Calculated properties

## holmium oxyhydroxide [#11]
r2SCAN+rVV10 results
volume: 11 Å³/atom

## BeUSi [#194], spin-unpolarized
DFT (r2SCAN) results
volume: 16 Å³/atom